| crystal | symmetry | case | method | result |
|---|---|---|---|---|
| Nb3MoC2N2 | P3m1 | - | MS-B86bl | density of states N(E) averaged over approximately EF ± 0.2 eV 0.290 states/eV per atom |
| Ga2SiGeO6 | P31m | - | r²SCAN | conduction-band effective mass 0.33 m₀ |
| ordered Sn0.625Si0.375 | P-4m2 | - | GFN1-xTB (tight binding) | bulk modulus K 64 GPa |
| SrO4 | P2/m | - | GGA-PBEsol | mean atomic volume 15 Å^3/atom |
| Ta4Os2NiPdSn4 | I-4 | +1.5% biaxial strain in the (001) plane | r2SCAN0+SOC | calculated smallest valence-to-conduction band gap at the same k-point 1.940 eV |
| Mg3Pd3P4 | P-43m | - | MACE-MPA-0 (machine-learned potential) | isotropic aggregate VP 5.176 km/s; transverse wave speed cT in a polycrystalline solid 2.315 km/s; Debye temperature from elastic constants 289.4 K |
| 3R-InSe | - | biaxially strained by +2.4% in the (10-10) plane | MACE-MPA-0+D3(BJ) (machine-learned potential) | mean atomic volume 31 Å^3/atom |
| Ga6P2AsSb3 | P3m1 | biaxially strained by +2% in the (0001) plane | HSE | calculated bandgap 0.2 eV |